1. atomic oxygen adsorbed on molybdenum (110) with oxygen preadsorbed at 11.4 atoms/nm², cell cross-section 1.75 nm^2: rev-vdW-DF2 (remark: this method missed its lab check on clean surfaces; the layer rearranges into a lower form than its reference; the clean surface's cell may differ in width) adsorption energy penalty vs. the clean surface (positive = weaker binding) 0.81 eV